cubic perovskite NaMoO3 by DFT-PBEsol → energy needed to transfer an electron from one ion to another, normalized by its orbitals' broadening from hopping 0.53